First-principles data

Compound	Space group	Case	Method	Remark	Near-Fermi-level density of states (DOS, window half-width ≈ 0.4 eV) [states/eV per atom]
L10 AuCu	P4/mmm, #123	Si_Cu, 1 in 16	DFT (r2SCAN)	-	0.293
IrB	P63/mmc	neutral Ir vacancy, 32-atom cell	TASK	-	0.176
Cu2SnTe3	Cm	Li substituting for Sn, 1 in 5	SOGGA	-	0.352
BiAs3	R-3m	neutral As vacancy, 32-atom cell	DFT (r2SCAN)	doubtful: it relaxed to a cell whose proportions differ from the given one's by over 8%	0.193